Relaxed structures from a DFT study of Se on N's site in InAl7N8 (Cm)

They can include metastable forms and reference structures, such as a clean host or a free molecule. Learned potentials proposed many of the starting structures, and made any amorphous part.

A periodic cell (Al28In4N31Se, charge +1), relaxed in r2SCAN with forces of up to 0.26 eV/Å left:
64
Lattice="-5.0701 6.3149 5.4776 5.0701 6.3149 -5.4776 -5.1002 6.3149 -5.4806" pbc="T T T"
Al -0.006 11.027 -8.152
N -0.729 9.455 -7.429
Al -2.615 9.433 -7.265
Al -2.51 12.628 -7.309
N -0.599 12.628 -7.298
Al -2.615 15.823 -7.265
N -2.91 6.314 -5.469
Se 1.821 6.312 -5.456
In 0.019 9.432 -5.477
Al -5.103 9.5 -5.461
N -3.186 9.469 -5.461
N 2.126 9.527 -5.466
In -5.067 12.628 -5.492
N -2.962 12.628 -5.483
Al -5.104 15.756 -5.461
N -3.187 15.786 -5.461
Al -0.644 6.313 -5.448
Al -0.038 12.628 -5.447
Al -2.535 11.025 -4.585
Al -2.535 14.231 -4.585
Al -2.635 7.948 -4.472
N -5.757 10.948 -4.479
N -0.664 11.146 -4.489
N -5.757 14.308 -4.479
N -0.777 7.837 -4.42
N -5.659 8.03 -4.443
Al 2.674 8.162 -4.353
N -5.659 17.226 -4.442
N -3.18 11.008 -2.786
Al 0.001 11.037 -2.756
N -3.18 14.249 -2.786
N -3.193 4.715 -2.668
Al -0.027 4.746 -2.721
N 1.906 4.709 -2.664
Al -5.077 7.914 -2.674
N -3.193 7.911 -2.667
Al -0.026 7.881 -2.72
N 1.907 7.918 -2.664
Al -5.112 11.041 -2.739
Al -5.112 14.215 -2.738
Al -2.489 12.628 -2.159
N -0.702 6.313 -1.961
N -5.799 9.486 -1.951
N -0.639 12.629 -2.009
Al -7.662 12.628 -1.896
N -5.763 12.628 -1.872
N -0.578 3.146 -1.815
Al -2.488 3.152 -1.823
Al -2.591 6.313 -1.814
Al -2.488 9.475 -1.824
N -0.579 9.48 -1.815
N -3.16 6.314 0.023
N -2.945 9.414 0.011
In -5.052 9.507 0.001
In -0.007 12.628 -0.015
Al -2.528 4.782 0.94
Al -2.528 7.846 0.941
N -5.734 7.795 0.988
Al -7.706 10.994 1.005
Al -2.397 10.778 1.125
N -5.848 11.105 1.057
N -3.176 4.738 2.741
Al -5.069 7.904 2.721
N -3.176 7.889 2.743

A periodic cell (Al28In4N31Se, charge -1), relaxed in r2SCAN with forces of up to 0.26 eV/Å left:
64
Lattice="-5.0701 6.3149 5.4776 5.0701 6.3149 -5.4776 -5.1002 6.3149 -5.4806" pbc="T T T"
Al -0.006 11.038 -8.177
N -0.741 9.464 -7.44
Al -2.619 9.425 -7.274
Al -2.495 12.628 -7.299
N -0.588 12.628 -7.294
Al -2.62 15.831 -7.275
Se 1.804 6.313 -5.465
Al -5.093 9.434 -5.465
In 0.047 9.435 -5.506
N -3.164 9.456 -5.461
N 2.144 9.517 -5.484
In -5.057 12.628 -5.484
N -2.953 12.628 -5.477
Al -5.093 15.823 -5.465
N -3.164 15.799 -5.461
N -2.558 6.313 -5.364
Al -0.651 6.313 -5.418
Al -0.033 12.628 -5.447
Al -2.512 11.021 -4.578
Al -2.513 14.235 -4.578
Al -2.563 7.941 -4.46
N -5.755 10.926 -4.52
N -0.638 11.122 -4.529
N -5.755 14.33 -4.52
N -0.692 7.881 -4.388
N -5.685 8.001 -4.434
Al 2.675 8.153 -4.351
N -5.685 17.255 -4.433
Al -5.165 11.033 -2.763
N -3.256 10.958 -2.813
Al -5.166 14.224 -2.764
N -3.257 14.297 -2.812
N -3.182 4.717 -2.666
Al -0.005 4.728 -2.696
Al -5.077 7.904 -2.7
N -3.183 7.91 -2.667
Al -0.005 7.899 -2.696
Al -0.018 11.086 -2.743
N 1.915 4.718 -2.648
N 1.914 7.907 -2.648
N -0.913 12.627 -2.283
Al -2.666 12.628 -2.232
N -0.69 6.313 -1.959
N -5.812 9.478 -1.963
N -5.776 12.628 -1.906
Al -2.49 3.142 -1.834
N -0.582 3.134 -1.816
Al -2.582 6.314 -1.819
Al -2.49 9.484 -1.833
N -0.583 9.493 -1.816
Al -7.76 12.629 -1.794
N -3.149 6.313 0.014
N -2.927 9.425 -0.005
In -5.025 9.507 -0.03
Al -2.522 4.77 0.928
N -5.709 7.819 0.949
Al -2.522 7.857 0.927
Al -7.633 10.999 1.018
Al -2.395 10.789 1.127
N -5.762 11.06 1.09
N -3.169 4.729 2.712
Al -5.089 7.854 2.735
N -3.17 7.899 2.711
In -5.009 6.313 5.26

A periodic cell (Al28In4N31Se, atomic moments summing to 0.6 μB), relaxed in r2SCAN with forces of up to 0.14 eV/Å left:
64
Lattice="-5.0701 6.3149 5.4776 5.0701 6.3149 -5.4776 -5.1002 6.3149 -5.4806" pbc="T T T"
Al -0.014 11.029 -8.161
N -0.732 9.453 -7.426
Al -2.616 9.429 -7.266
Al -2.505 12.628 -7.301
N -0.595 12.628 -7.288
Al -2.617 15.827 -7.267
N -2.717 6.313 -5.45
Se 1.788 6.312 -5.46
In 0.026 9.432 -5.481
Al -5.105 9.467 -5.454
N -3.179 9.462 -5.457
N 2.13 9.526 -5.47
In -5.065 12.628 -5.484
N -2.957 12.628 -5.479
Al -5.105 15.789 -5.455
N -3.179 15.795 -5.457
Al -0.686 6.313 -5.437
Al -0.037 12.628 -5.441
Al -2.529 11.022 -4.582
Al -2.529 14.234 -4.582
Al -2.604 7.942 -4.468
N -5.755 10.938 -4.49
N -0.658 11.139 -4.5
N -5.755 14.318 -4.49
N -0.743 7.855 -4.398
N -5.692 8.032 -4.424
N -5.692 17.224 -4.424
Al 2.661 8.16 -4.346
N -3.203 10.992 -2.796
N -3.203 14.264 -2.796
N -3.193 4.715 -2.668
Al -0.021 4.739 -2.703
Al -5.084 7.912 -2.684
N -3.193 7.911 -2.668
Al -0.022 7.887 -2.703
Al -5.124 11.038 -2.747
Al -0.013 11.053 -2.749
Al -5.124 14.218 -2.747
N 1.904 4.712 -2.648
N 1.904 7.915 -2.649
Al -2.545 12.628 -2.181
N -0.733 12.628 -2.092
N -0.704 6.313 -1.955
N -5.802 9.489 -1.948
Al -7.663 12.628 -1.879
N -5.753 12.628 -1.895
Al -2.491 3.149 -1.825
N -0.583 3.144 -1.809
Al -2.594 6.313 -1.813
Al -2.491 9.478 -1.825
N -0.584 9.483 -1.809
N -3.158 6.313 0.024
N -2.941 9.415 0.008
In -5.044 9.509 -0.004
Al -2.524 4.775 0.939
Al -2.524 7.851 0.939
N -5.728 7.803 0.977
Al -7.674 11 1.01
Al -2.409 10.781 1.132
N -5.813 11.086 1.08
N -3.178 4.74 2.736
Al -5.083 7.889 2.729
N -3.178 7.887 2.736
In -5.043 6.313 5.412

A periodic cell (Al28In4N31Se, charge +1), relaxed in r2SCAN with forces of up to 0.17 eV/Å left:
64
Lattice="-5.0701 6.3149 5.4776 5.0701 6.3149 -5.4776 -5.1002 6.3149 -5.4806" pbc="T T T"
Al 0.093 10.73 -8.38
N -0.74 9.403 -7.444
Al -2.628 9.476 -7.315
Al -2.92 12.631 -7.311
Se -0.601 12.632 -7.285
Al -2.628 15.787 -7.314
N -2.98 6.317 -5.471
Al -0.021 6.316 -5.453
N -3.159 9.489 -5.463
In -0.006 9.509 -5.493
N 2.098 9.485 -5.472
N -3.158 15.774 -5.462
In -5.084 6.317 -5.447
N 1.929 6.317 -5.447
N -3.068 12.631 -5.45
Al -2.517 7.902 -4.568
N -0.661 7.793 -4.51
Al 2.523 7.903 -4.531
N -5.762 8.055 -4.534
Al -2.564 11.066 -4.515
Al -2.564 14.196 -4.515
N -5.761 17.207 -4.536
N -5.738 10.927 -4.449
N -0.681 11.139 -4.385
N -5.738 14.335 -4.449
Al -4.976 8.219 -2.902
Al -0.077 4.728 -2.763
Al -0.077 7.905 -2.764
N -3.128 4.675 -2.749
N 1.827 4.72 -2.742
N 1.826 7.913 -2.741
N -3.128 7.958 -2.748
N -3.188 11.045 -2.701
Al -0.019 11.049 -2.655
Al -5.095 11.091 -2.71
Al -5.095 14.172 -2.71
N -3.188 14.22 -2.701
N -0.717 6.316 -1.983
N -5.81 9.546 -1.965
N -0.704 12.632 -1.928
Al -2.484 3.133 -1.813
N -0.589 3.174 -1.809
Al -2.621 6.316 -1.845
Al -2.485 9.501 -1.813
N -0.59 9.46 -1.81
Al -7.596 12.632 -1.823
N -5.677 12.632 -1.812
Al -2.59 12.632 -1.814
Al -0.005 3.196 -0.009
In -0.082 6.316 0.011
In -5.075 9.44 -0.015
Al -0.004 9.436 -0.01
N -2.971 9.463 0.005
N -3.081 6.317 0.077
Al -4.956 6.317 0.396
Al -7.586 11.046 0.909
Al -2.547 11.045 0.946
Al -2.504 4.705 0.985
Al -2.504 7.929 0.984
N -5.731 11.155 0.968
N -5.75 7.811 1.093
N -3.179 4.757 2.773
Al -5.088 7.9 2.823
N -3.179 7.877 2.772

A periodic cell (Al28In4N31Se, charge -1), relaxed in r2SCAN with forces of up to 0.34 eV/Å left:
64
Lattice="-5.0701 6.3149 5.4776 5.0701 6.3149 -5.4776 -5.1002 6.3149 -5.4806" pbc="T T T"
Al 0.046 10.701 -8.393
N -0.747 9.376 -7.443
Al -2.626 9.485 -7.303
Se -0.64 12.631 -7.327
Al -2.628 15.776 -7.301
Al -3.056 12.628 -7.151
In 0.024 9.494 -5.503
N 2.119 9.505 -5.462
Al -5.087 9.588 -5.491
Al -5.088 15.677 -5.49
In -5.076 6.317 -5.424
N -2.969 6.317 -5.437
Al -0.005 6.317 -5.426
N 1.951 6.316 -5.432
N -3.135 9.498 -5.44
N -3.136 15.766 -5.438
N -2.732 12.633 -5.28
N -5.754 8.089 -4.568
N -5.752 17.175 -4.568
N -0.629 7.808 -4.507
Al -2.491 7.9 -4.523
Al 2.532 7.921 -4.518
N -5.737 14.258 -4.453
N -5.741 11 -4.447
Al -2.496 11.049 -4.448
Al -2.495 14.216 -4.448
N -0.614 11.077 -4.336
Al -5.027 8.247 -2.915
N -3.208 4.615 -2.756
N 1.861 4.709 -2.755
N 1.856 7.922 -2.751
N -3.21 8.02 -2.757
Al -0.076 4.809 -2.7
Al -0.08 7.829 -2.706
N -3.177 11.041 -2.654
Al -5.088 11.114 -2.719
Al -5.087 14.147 -2.722
N -3.177 14.222 -2.654
Al 0.021 11.03 -2.623
N -1.074 6.32 -2.239
N -5.818 9.57 -1.962
Al -2.815 6.318 -1.871
N -0.678 12.632 -1.918
Al -2.479 3.149 -1.797
N -0.584 3.188 -1.8
N -0.584 9.445 -1.801
Al -2.479 9.484 -1.798
Al -7.575 12.631 -1.786
N -5.661 12.631 -1.78
Al -2.568 12.632 -1.796
In 0.004 6.31 -0.201
N -2.949 9.442 0.015
In -5.046 9.457 -0.021
N -3.175 6.317 0.089
Al -5.075 6.317 0.398
Al -2.509 4.747 0.986
Al -2.507 7.885 0.985
Al -7.56 11.049 0.955
Al -2.536 11.027 0.958
N -5.698 11.144 0.975
N -5.684 7.872 1.141
N -3.153 4.765 2.806
N -3.152 7.867 2.805
Al -5.049 7.919 2.854

A periodic cell (Al28In4N31Se, charge +1), relaxed in r2SCAN with forces of up to 0.26 eV/Å left:
64
Lattice="-5.0701 6.3149 5.4776 5.0701 6.3149 -5.4776 -5.1002 6.3149 -5.4806" pbc="T T T"
Al -0.025 11.045 -8.209
N -0.731 9.471 -7.493
Al -2.594 9.481 -7.359
Al -2.518 12.64 -7.29
Al -2.626 15.779 -7.289
N -0.586 12.602 -7.222
N -3.095 9.511 -5.483
In -0.091 9.524 -5.541
N 2.018 9.485 -5.485
N -2.975 12.642 -5.46
In -5.076 12.674 -5.481
Al -0.023 12.618 -5.388
Al -5.124 15.755 -5.423
N -3.174 15.792 -5.437
N -0.616 7.798 -4.472
Se -5.793 7.942 -4.497
Al -2.532 7.902 -4.52
Al 2.061 7.864 -4.537
N -5.745 10.967 -4.49
Al -2.529 11.084 -4.508
N -0.672 11.161 -4.455
Al -2.536 14.215 -4.516
N -5.766 14.313 -4.46
N -5.762 17.225 -4.465
Al -0.005 4.795 -2.754
Al -0.008 11.044 -2.754
N -3.19 4.729 -2.714
N 1.907 4.775 -2.72
N -3.113 7.915 -2.672
Al -0.074 7.888 -2.678
N 1.827 7.875 -2.666
Al -5.096 11.022 -2.734
N -3.189 11.025 -2.72
Al -5.087 14.223 -2.738
N -3.178 14.23 -2.713
Al -4.964 7.891 -2.406
N -0.734 12.611 -2.015
N -0.577 3.203 -1.87
N -0.718 6.309 -1.946
N -5.792 9.477 -1.908
Al -7.558 12.635 -1.869
N -5.666 12.629 -1.861
Al -2.514 3.163 -1.824
Al -2.581 6.289 -1.801
Al -2.482 9.503 -1.801
N -0.58 9.492 -1.795
Al -2.626 12.626 -1.831
In 0.169 12.339 -0.199
Al 0.128 3.406 -0.144
N -3.151 6.313 0.038
N -2.96 9.473 0.018
N -7.955 12.625 -0.01
Al -5.187 12.601 -0.012
N -3.254 12.58 -0.009
In -5.059 9.502 0.054
Al -2.537 4.722 0.944
Al -2.538 11.063 0.944
N -5.732 7.791 1.015
Al -2.536 7.891 0.957
Al -7.598 11.036 0.974
N -5.75 11.173 1.018
N -3.16 4.744 2.764
Al -5.091 7.882 2.755
N -3.179 7.879 2.766

A periodic cell (Al28In4N31Se, charge -1), relaxed in r2SCAN with forces of up to 0.30 eV/Å left:
64
Lattice="-5.0701 6.3149 5.4776 5.0701 6.3149 -5.4776 -5.1002 6.3149 -5.4806" pbc="T T T"
Al -0.063 11.032 -8.22
N -0.736 9.446 -7.46
Al -2.598 9.465 -7.353
Al -2.509 12.619 -7.277
Al -2.607 15.765 -7.307
N -0.577 12.594 -7.204
In -4.823 18.466 -5.747
Al -4.959 9.646 -5.615
N -2.408 6.443 -5.486
N -3.067 9.518 -5.468
N 2.058 9.458 -5.508
In -0.043 9.586 -5.541
In -5.069 12.672 -5.477
N -2.966 12.622 -5.449
N -3.107 15.724 -5.45
Al -5.097 15.851 -5.422
Se -5.79 7.771 -4.6
Al 1.957 7.818 -4.549
Al -2.414 7.96 -4.497
N -5.717 10.928 -4.533
Al -2.507 11.086 -4.484
Al -2.514 14.19 -4.508
N -5.758 14.339 -4.498
N -0.45 7.889 -4.41
N -0.647 11.18 -4.414
N -5.929 17.179 -4.369
Al -5.095 11.004 -2.772
Al -5.102 14.221 -2.767
N -3.21 4.727 -2.731
Al -0.022 4.775 -2.739
N 1.869 4.765 -2.677
N -3.107 7.91 -2.687
N -3.201 11 -2.724
Al 0.014 11.086 -2.662
N -3.208 14.243 -2.729
N 1.863 7.848 -2.647
Al -0.031 7.902 -2.624
Al -4.972 7.866 -2.477
N -0.863 12.659 -2.054
N -5.781 9.451 -1.963
N -5.648 12.608 -1.966
N -0.583 3.19 -1.862
N -0.719 6.31 -1.946
Al -7.567 12.619 -1.872
Al -2.516 3.154 -1.849
Al -2.585 6.285 -1.823
Al -2.488 9.493 -1.795
N -0.601 9.473 -1.788
Al -2.693 12.627 -1.815
N -3.128 6.298 0.026
In -5.095 9.487 0.017
N -3.004 9.455 0.002
N -3.374 12.549 -0.02
Al -5.419 12.622 -0.014
Al -5.07 6.305 0.102
Al -2.501 4.69 0.915
Al -2.532 7.902 0.943
Al -7.641 11.074 0.907
N -5.714 7.781 1.009
Al -2.629 11.061 0.95
N -5.757 11.111 1.051
N -3.109 4.708 2.698
N -3.191 7.873 2.749
Al -5.118 7.862 2.766

A periodic cell (Al28In4N31Se, atomic moments summing to 0.6 μB), relaxed in r2SCAN with forces of up to 0.45 eV/Å left:
64
Lattice="-5.0701 6.3149 5.4776 5.0701 6.3149 -5.4776 -5.1002 6.3149 -5.4806" pbc="T T T"
Al -0.043 11.043 -8.19
N -0.733 9.463 -7.456
Al -2.596 9.482 -7.346
Al -2.518 12.636 -7.278
Al -2.629 15.784 -7.298
N -0.588 12.604 -7.2
Al -4.969 9.698 -5.619
N -2.753 6.363 -5.47
N -3.088 9.523 -5.47
In -0.067 9.542 -5.516
N 2.042 9.478 -5.491
In -5.072 12.686 -5.481
N -2.97 12.638 -5.449
Al -0.013 12.621 -5.371
Al -5.115 15.825 -5.44
N -3.138 15.765 -5.435
Se -5.755 7.845 -4.562
N -0.584 7.822 -4.456
Al -2.507 7.927 -4.506
Al 2.072 7.852 -4.543
N -5.729 10.962 -4.51
Al -2.514 11.09 -4.489
Al -2.524 14.208 -4.506
N -5.76 14.343 -4.48
N -0.653 11.17 -4.415
N -5.839 17.212 -4.387
N -3.199 4.733 -2.715
Al -0.012 4.792 -2.746
N 1.888 4.776 -2.697
N -3.129 7.915 -2.673
Al -0.063 7.885 -2.674
N 1.842 7.868 -2.666
Al -5.103 11.021 -2.75
N -3.203 11.022 -2.716
Al 0.002 11.069 -2.676
Al -5.101 14.235 -2.749
N -3.203 14.245 -2.718
Al -4.984 7.883 -2.436
N -0.813 12.669 -2.053
N -0.584 3.21 -1.867
N -0.722 6.31 -1.945
N -5.798 9.472 -1.937
Al -7.563 12.632 -1.868
N -5.664 12.629 -1.889
Al -2.517 3.163 -1.832
Al -2.587 6.297 -1.806
Al -2.494 9.497 -1.8
N -0.61 9.456 -1.811
Al -2.659 12.639 -1.825
In 0.242 12.178 -0.276
N -3.141 6.314 0.036
In -5.075 9.499 0.027
N -2.981 9.475 0.014
Al -5.252 12.612 -0.011
N -3.298 12.577 -0.007
Al -2.515 4.717 0.929
N -5.72 7.8 1.008
Al -2.533 7.904 0.954
Al -7.604 11.045 0.961
Al -2.572 11.068 0.955
N -5.748 11.157 1.027
N -3.126 4.737 2.723
Al -5.104 7.891 2.757
N -3.182 7.885 2.764

A periodic cell (Al28In4N31Se, charge +3), relaxed in r2SCAN with forces of up to 0.38 eV/Å left:
64
Lattice="-5.0701 6.3149 5.4776 5.0701 6.3149 -5.4776 -5.1002 6.3149 -5.4806" pbc="T T T"
Al -0.001 11.055 -8.208
N -0.701 9.466 -7.542
Al -2.541 9.462 -7.427
Al -2.53 12.628 -7.294
Al -2.634 15.767 -7.258
N -0.589 12.606 -7.241
In -0.16 9.554 -5.567
N -2.929 6.343 -5.474
N -2.992 9.495 -5.509
N 1.956 9.477 -5.511
In -5.094 12.645 -5.473
N -3.01 12.607 -5.453
Al -0.013 12.615 -5.393
Al -5.11 15.783 -5.435
N -3.184 15.789 -5.425
N -0.529 7.789 -4.466
Al -2.47 7.891 -4.504
Al 1.872 7.875 -4.524
N -5.768 10.646 -4.472
Al -2.505 11.087 -4.483
Al -2.552 14.208 -4.517
N -5.761 14.294 -4.467
N -5.758 17.307 -4.466
Se -5.909 8.343 -4.42
N -0.654 11.183 -4.421
Al -0.014 4.802 -2.8
N -3.184 4.729 -2.718
N 1.896 4.761 -2.719
N -3.094 7.906 -2.677
Al -5.07 10.975 -2.662
N -3.184 11.016 -2.712
Al 0.003 11.045 -2.708
Al -5.063 14.205 -2.742
N -3.172 14.213 -2.717
Al -0.074 7.888 -2.63
N 1.82 7.866 -2.641
Al -4.932 7.893 -2.369
N -0.722 12.635 -1.969
N -0.583 3.197 -1.937
N -0.714 6.28 -1.922
N -5.791 9.459 -1.857
Al -7.578 12.628 -1.869
N -5.676 12.607 -1.885
Al -2.53 3.154 -1.842
Al -2.577 6.27 -1.804
Al -2.473 9.498 -1.786
N -0.581 9.494 -1.78
Al -2.615 12.63 -1.83
Al 0.313 3.403 -0.36
In -10.061 12.524 -0.116
N -3.126 6.291 0.041
N -2.949 9.47 0.031
Al -5.171 12.585 -0.04
N -3.225 12.586 -0.007
In -5.052 9.49 0.097
Al -2.546 11.071 0.947
Al -2.638 4.676 0.951
N -5.749 7.768 0.996
Al -2.539 7.879 0.954
Al -7.625 11.039 0.966
N -5.774 11.187 0.986
Al -5.091 7.869 2.718
N -3.155 4.728 2.778
N -3.181 7.867 2.753

A periodic cell (Al28In4N31Se, charge +2, atomic moments summing to 0.8 μB), relaxed in r2SCAN with forces of up to 0.26 eV/Å left:
64
Lattice="-5.0701 6.3149 5.4776 5.0701 6.3149 -5.4776 -5.1002 6.3149 -5.4806" pbc="T T T"
Al -0.016 11.046 -8.195
N -0.726 9.467 -7.501
Al -2.587 9.474 -7.368
Al -2.517 12.636 -7.284
Al -2.629 15.773 -7.281
N -0.581 12.601 -7.219
Al -4.929 9.71 -5.661
N -2.891 6.319 -5.474
N -3.071 9.501 -5.48
In -0.109 9.537 -5.547
N 2.012 9.475 -5.48
N -2.983 12.636 -5.454
In -5.075 12.667 -5.478
Al -0.017 12.62 -5.384
Al -5.109 15.76 -5.44
N -3.174 15.791 -5.431
N -0.569 7.795 -4.468
Al 1.957 7.847 -4.523
Al -2.504 7.9 -4.508
Se -5.867 7.995 -4.477
N -5.743 10.923 -4.49
Al -2.526 11.086 -4.496
Al -2.536 14.212 -4.509
N -5.766 14.317 -4.457
N -5.765 17.25 -4.458
N -0.667 11.168 -4.441
Al -0.003 4.792 -2.758
N -3.19 4.724 -2.703
N 1.908 4.772 -2.714
N -3.107 7.91 -2.673
Al -0.078 7.884 -2.652
Al -5.087 11.012 -2.721
N -3.188 11.02 -2.716
Al -0.003 11.041 -2.739
Al -5.078 14.216 -2.73
N -3.176 14.222 -2.707
N 1.819 7.869 -2.647
Al -4.955 7.887 -2.4
N -0.732 12.618 -2.002
N -0.575 3.199 -1.874
N -0.716 6.298 -1.933
N -5.792 9.47 -1.907
Al -7.561 12.632 -1.868
N -5.67 12.62 -1.865
Al -2.511 3.153 -1.825
Al -2.577 6.281 -1.795
Al -2.482 9.502 -1.794
N -0.583 9.492 -1.79
Al -2.626 12.622 -1.826
In 0.166 12.379 -0.188
N -3.143 6.304 0.044
N -2.959 9.468 0.024
Al -5.191 12.584 -0.021
N -3.261 12.566 -0.011
In -5.061 9.496 0.061
Al -2.552 4.71 0.955
N -5.734 7.786 1.015
Al -2.545 7.888 0.964
Al -7.604 11.028 0.986
Al -2.554 11.062 0.95
N -5.76 11.169 1.018
Al -5.089 7.883 2.749
N -3.158 4.739 2.772
N -3.179 7.873 2.769

A periodic cell (Al28In4N31Se, charge +5), relaxed in r2SCAN with forces of up to 0.16 eV/Å left:
64
Lattice="-5.0701 6.3149 5.4776 5.0701 6.3149 -5.4776 -5.1002 6.3149 -5.4806" pbc="T T T"
Al 0.007 11.043 -8.235
Al -2.523 9.443 -7.456
N -0.657 9.45 -7.533
Al -2.527 12.594 -7.302
N -0.592 12.59 -7.271
Al -2.65 15.745 -7.267
In -0.191 9.551 -5.572
N -2.95 6.348 -5.469
N -2.954 9.474 -5.511
N -2.987 12.581 -5.459
In -5.06 12.684 -5.514
N 2.214 9.347 -5.431
Al -0.03 12.623 -5.407
Al -5.115 15.803 -5.429
N -3.183 15.774 -5.443
N -0.436 7.764 -4.479
Al -2.462 7.873 -4.525
N -5.756 10.683 -4.503
Al -2.49 11.081 -4.479
Al -2.549 14.195 -4.53
N -5.761 14.3 -4.48
N -5.753 17.328 -4.48
Al 1.568 7.699 -4.447
N -0.605 11.166 -4.42
Al -0.005 4.797 -2.83
Al -5.054 14.182 -2.765
N -3.178 4.689 -2.71
N 1.905 4.741 -2.734
N -3.116 7.889 -2.732
Al -5.041 10.99 -2.681
N -3.168 11.022 -2.722
Al -0.001 11.058 -2.67
N -3.165 14.201 -2.724
N 1.78 7.828 -2.611
Al -0.121 7.891 -2.57
Al -4.909 7.849 -2.324
N -0.547 3.191 -1.961
N -5.77 9.42 -1.952
Al -2.46 3.12 -1.923
N -0.735 6.266 -1.942
Al -7.592 12.626 -1.866
N -5.686 12.585 -1.911
N -0.708 12.656 -1.939
Al -2.586 6.24 -1.826
Al -2.487 9.504 -1.801
N -0.6 9.499 -1.777
Al -2.601 12.63 -1.834
Al 0.381 3.438 -0.414
Al -5.202 12.509 -0.105
N -3.154 6.297 0.007
N -2.961 9.458 0.003
N -3.24 12.547 -0.022
In -10.115 12.639 -0.04
In -5.062 9.471 0.067
Al -2.535 7.887 0.93
Al -7.652 11.024 0.95
Al -2.538 11.044 0.931
Se -1.268 2.543 1.021
Al -2.669 4.806 0.989
N -5.75 7.761 0.99
N -5.798 11.163 0.961
Al -5.061 7.86 2.706
N -3.157 7.854 2.73
N -3.158 4.718 2.782

A periodic cell (Al28In4N31Se, charge +4, atomic moments summing to 0.8 μB), relaxed in r2SCAN with forces of up to 0.17 eV/Å left:
64
Lattice="-5.0701 6.3149 5.4776 5.0701 6.3149 -5.4776 -5.1002 6.3149 -5.4806" pbc="T T T"
Al -0.009 11.048 -8.22
N -0.68 9.462 -7.504
Al -2.562 9.461 -7.407
Al -2.522 12.612 -7.286
N -0.587 12.612 -7.273
Al -2.649 15.764 -7.272
Al -4.833 9.793 -5.758
In -0.133 9.547 -5.564
N -2.935 6.341 -5.471
N -3.02 9.486 -5.496
N -2.967 12.609 -5.456
In -5.053 12.716 -5.509
N 2.287 9.295 -5.371
Al -5.117 15.798 -5.441
N -3.186 15.784 -5.436
N -0.449 7.775 -4.482
Al -2.483 7.892 -4.53
N -5.701 10.929 -4.521
Al -2.498 11.082 -4.494
Al -2.535 14.204 -4.527
N -5.765 14.331 -4.472
N -5.759 17.301 -4.473
Al 1.597 7.682 -4.426
N -0.614 11.157 -4.449
Al -0.009 4.806 -2.807
Al -5.064 14.205 -2.756
N -3.188 4.688 -2.688
N 1.907 4.76 -2.731
N -3.15 7.9 -2.738
Al -5.065 11.019 -2.734
N -3.175 11.022 -2.732
Al 0.009 11.051 -2.714
N -3.166 14.207 -2.714
N 1.776 7.842 -2.593
Al -0.121 7.901 -2.578
Al -4.984 7.898 -2.404
N -0.716 12.634 -1.989
Al -2.44 3.119 -1.903
N -0.536 3.207 -1.928
N -0.746 6.292 -1.949
N -5.801 9.47 -1.947
Al -7.588 12.63 -1.878
N -5.69 12.614 -1.9
Al -2.6 6.257 -1.813
Al -2.506 9.51 -1.806
N -0.611 9.507 -1.791
Al -2.612 12.615 -1.84
Al -5.225 12.516 -0.096
N -3.14 6.27 0.027
N -2.974 9.445 0.004
In -5.075 9.484 0.045
N -3.274 12.518 -0.029
Al -5.078 6.31 0.07
Se -1.145 2.024 0.86
Al -2.538 7.877 0.94
Al -2.547 11.03 0.934
Al -2.51 4.762 0.998
N -5.733 7.773 0.993
Al -7.648 11.021 0.968
N -5.799 11.163 0.98
Al -5.064 7.876 2.716
N -3.163 7.869 2.744
N -3.153 4.726 2.772
In -4.987 6.222 5.363
